DFT results

AsGa2Sb (P-4m2), superlattice period 3 + 3; PET-MAD-S 1.6 (machine-learned potential); volume per atom: 25.8 Å³/atom
indium monoselenide, two-dimensional (2D) nanosheet; PBE+D3(BJ); conduction band minimum below the vacuum level: 4.36 eV
GeO8Si2Sn (Pm), superlattice period 1 + 1; MACE-MPA-0+D3(BJ) (machine-learned potential); volume per atom: 9.4 Å³/atom
molybdenum disulphide, two-dimensional (2D) nanosheet, two monolayers stacked with a 180° twist, sulfur over hollow sites; MS2; VBM depth below vacuum: 5.62 eV
FeSTe (Pmn21); MACE-MPA-0 (machine-learned potential) (remark: doubtful: it relaxed to a cell whose proportions differ from the given one's by over 8%); enthalpy of formation: -0.22 eV/atom
MoO6W (P21/m), superlattice period 2 + 2; GGA-PBE; theoretical bandgap: 0.19 eV
AlGaIn2O6 (R3), superlattice period 2 + 2; PW91 (remark: doubtful: it includes the strain energy of another functional's geometry); enthalpy of formation: -1.97 eV/atom
NbW2 (Fmmm); MACE-MPA-0 (machine-learned potential); enthalpy of formation: -0.06 eV/atom
SSeW, two-dimensional (2D) nanosheet, 2L, parallel, top-layer S over bottom-layer Se; LDA; theoretical bandgap: 1.10 eV
As2Ba (P6/mmm); PBE+SOC; D(E) averaged from about 0.4 eV below to about 0.4 eV above EF: 0.463 states/eV per atom
AlGaIn2P4 (P-4m2), superlattice period 1 + 1; HSE06@PBE; theoretical bandgap: 2.18 eV; vs measured: Al0.25Ga0.25In0.5P (alloy, F-43m): band gap = 2.25 eV (disordered alloy, at direct-indirect crossover composition)
CaNSr (P2/m), superlattice period 1 + 1; r²SCAN+D3(BJ); D(E) averaged from about 0.4 eV below to about 0.4 eV above EF: 0.285 states/eV per atom
KNaAu2 (P4/mmm); WC (remark: doubtful); D(E) averaged from about 0.4 eV below to about 0.4 eV above EF: 0.155 states/eV per atom
Pb2SSe2Sn2Te (P4/mmm), superlattice period 1 + 1; PET-OMat-S (machine-learned potential); enthalpy of formation: -0.43 eV/atom
CoNiP2 (P-3m1); SevenNet-0 (machine-learned potential); arithmetic mean of the Voigt and Reuss shear moduli: 37.50 GPa; Hill Young's modulus EH: 106.2 GPa; C11: 305.4 GPa; C12: 258.7 GPa; C13: 154.8 GPa; C33: 234.1 GPa
Cr2Se2Te, two-dimensional (2D) nanosheet; r²SCAN+rVV10; max. atomic spin moment ms: 3.239 Bohr magnetons
Bi2LiNaTe4 (Pmma), superlattice period 2 + 2; AM05 (remark: doubtful: the gap is so narrow that the bands may be inverted); harmonic average of the effective mass of holes over crystal directions: 0.546 m₀
SnPbSTe (Pm), 2 + 2 superlattice; MACE-MPA-0 (machine-learned potential); volume per atom: 32.3 Å³/atom
AlAsGaInP2 (Pmm2), superlattice period 1 + 1; GGA-PBE; speed of sound (shear waves, polycrystal): 3.086 km s⁻¹; Debye temperature ΘD from the average sound velocity: 356.4 K
fcc iridium (Fm-3m); r²SCAN; D(E) averaged from about 0.4 eV below to about 0.4 eV above EF: 0.918 states/eV per atom
CdHgZn2S2Se2 (P3m1), 3 + 3 superlattice; LDA; volume per atom: 23.1 Å³/atom
KLaBi (Imm2); GGA-PBE; theoretical bandgap: 0.00 eV
CoGe2LaNi (P4/mmm), superlattice period 2 + 2; PET-OMat-S (machine-learned potential); bulk elastic modulus: 103 GPa
Ge2TaZr (Pmmm); PW91 (remark: doubtful: it includes the strain energy of another functional's geometry); enthalpy of formation: -0.30 eV/atom
lead(II) bromide, two-dimensional (2D) nanosheet, bilayer, parallel stacking, Br above subsurface Br; HSE06@PBE; theoretical minimum direct band gap: 3.584 eV
CoFeNiPt (P4/mmm); GGA-PBE; volume per atom: 12.5 Å³/atom
Co3Ir (P63/mmc); GGA-PBEsol; D(E) averaged from about 0.4 eV below to about 0.4 eV above EF: 1.188 states/eV per atom; spin polarization P close to the Fermi level: -12.51 %; max. atomic spin moment ms: 1.668 Bohr magnetons
Ta2CN (P-6m2), 1 + 1 superlattice; r²SCAN; theoretical bandgap: 0.00 eV
KLiNbO6Ta (R3), superlattice period 2 + 2; GGA-PBE (remark: doubtful: it includes the strain energy of another functional's geometry); enthalpy of formation: -2.71 eV/atom
MoSeTe, sheet, two layers, turned 180°, Se over Te; HSE; theoretical bandgap: 1.21 eV
GeSiTe2Th2 (P4/nmm), superlattice period 2 + 2; SevenNet-0 (machine-learned potential); enthalpy of formation: -0.97 eV/atom
Ge2NiPt (Pmc21); PET-OMat-S (machine-learned potential); volume per atom: 15.2 Å³/atom